First-principles data

Within RPBE, fcc Ir Σ7 (321)[-111] symmetrical tilt boundary containing Si (Γ = 1/0.83 atoms/nm²) (remark: the same calculation in r2SCAN missed its lab check) is found to have a min E_seg vs. substitutional solute in bulk Ir (E_seg < 0: segregation favored) of -0.90 eV.